Computed values

tetragonal CaAuBi₂ [No. 139], (100) slab, 11.7-Å-thick slab; N12 (remark: doubtful: it includes the strain energy of another functional's geometry); surface energy γ: 0.54 J/m2